First-principles data

When a substrate-free ZrO₂ film 5 cation layers thick, cut parallel to the (211) plane of the antipolar Pbca crystal (8 adsorbed H₂O per face per 91 Å² surface unit cell, indices based on a 10.1 × 5.3 × 5.1 Å unit cell) is calculated with r2SCAN+rVV10 (remark: not checked against measurements; some molecules are loosely bound and turn easily; sensitive to the arrangement of H), the size of the vacuum-level shift from one face to the other is 0.00 eV.